strained cells' levels (r2SCAN, without spin-orbit coupling) predicts that monoclinic Zn2Sn2SbP3 (C2, No. 5) has a holes' deformation potential of 1.7 eV.